Calculated properties

crystal	symmetry	functional	result
Ga5AlN4P2	Cm, No. 8	DFT-PBE	Hill shear modulus 72.41 GPa; polycrystalline Young's modulus (Hill) 181.4 GPa; polycrystalline Poisson's ratio ν (Hill average) 0.253; empirically estimated Vickers hardness 10.93 GPa
Sc9Al2InN12	C2/m	PET-OMat-S+D3(BJ) (machine-learned potential)	Hill shear modulus 148.3 GPa; polycrystalline Young's modulus (Hill) 358.9 GPa; ω_max(Γ) of the simulation cell 696.1 cm⁻¹; mixing energy relative to Sc3InN4 and Sc3AlN4 in the R-3m structure 10.82 meV/atom